{"formula": "15R-ZnS", "case": "R3m starting geometry (form 2)", "xc": "PET-OMat-S (machine-learned potential)", "E − E(R3m, form 1) [meV/atom]": 0.050}
{"formula": "Pb2Pd", "sg": "I4/mmm", "xc": "vdW-DF-C09", "remark": "doubtful: differences from other cells or methods may come from unequal k-meshes, smearings or other settings; without LO-TO splitting", "highest optical phonon frequency at Γ [cm-1]": 109}
{"formula": "macedonite (PbTiO3)", "case": "uniaxial [001] strain of +1.5%", "xc": "DFT (PBEsol)", "length of lattice vector a [angstrom]": 3.850, "mass per unit volume [g/cm^3]": 7.858, "avg. NN distance rNN [angstrom]": 1.987, "min. O–1NN distance [angstrom]": 1.758, "longest O–neighbour distance in the first coordination sphere [angstrom]": 1.966, "average lateral strain [%]": -0.317, "experimental value": "unstrained PbTiO3 (macedonite, tetragonal, P4mm): a = 3.889 Å, density 7.82 g/cm³ (natural mineral)"}
{"formula": "PtPdSi2", "sg": "Pmc2_1", "case": "+1.5% [010] uniaxial strain, lateral dimensions fixed", "xc": "DFT (PBE)", "avg. NN distance rNN [angstrom]": 2.454, "min. Si–1NN distance [angstrom]": 2.432, "longest Si–neighbour distance in the first coordination sphere [angstrom]": 2.857}